DFT results

With r²SCAN, we obtain for Na2AuIn (Cmcm) a magnetic moment of 0.00 μB per atom. Calculations on tetragonal RbVO2 (I-42d, #122) with r2SCAN+U+rVV10 yield a mean atomic volume of 16.6 Å³ per atom. Calculations on tetragonal SrAu2(CN)4 (P4/mmm, #123) with r²SCAN yield a mean atomic volume of 17.9 Å³ per atom. Calculations on tetragonal ScRh2Cu5Zn2 (P4/mmm, #123) with r²SCAN yield an E_f of -0.31 eV/atom. With r2SCAN+U+rVV10, we obtain for Cs2MoCl6 (Fm-3m) (remark: the magnetic order is undecided) a magnetic moment of 0.22 μB per atom. With HSE06, we obtain for monoclinic Ga2ZrBr6 (P21/c, #14) a computed lowest direct bandgap of 2.83 eV. With r²SCAN, we obtain for orthorhombic NaNb2O4 (Pmm2, #25) (remark: the magnetic order is undecided) a maximum local moment m_max of 0.10 Bohr magnetons, a μ_0M_s of 0.04 T, an abs((N_↑ − N_↓)/(N_↑ + N_↓)) at EF of 37 % and an energy advantage of parallel spin alignment over the best alternative arrangement of 0.0 meV per magnetic atom. Calculations on tetragonal AgMg2InTe4 (I-4, #82) with HSEsol yield a computed lowest direct bandgap of 1.87 eV, a theoretical density of 4.90 g/cc and a formation energy with respect to competing phases of 11 meV atom⁻¹.